First-principles data

crystal, space group, system, method, remark, quadrupole coupling eQVzz/h of ⁶⁹Ga [MHz], net spin on the atom (in its Voronoi cell) [electrons]
beta-Ga2O3, C2/m, "Be on Ga's site, charge +1, spin 1, on the Ga site with 4 O at a mean 1.84 Å, about C1 symmetry, nucleus: Ga with 6 O at 1.91 to 2.13 Å, 4.25 Å from the atom with the most spin", r²SCAN on HSE06 geometries, "a lower, rearranged state exists", 15.0, -0.006
wurtzite GaN, P63mc, "As on N's site next to Cd on Ga's site, charge 0, spin 1/2, about Cs symmetry, nucleus: Ga with 4 N at 1.91 to 1.97 Å, 3.31 Å from the atom with the most spin", DD-PBE0 on HSE06 geometries, -, -10.5, -0.001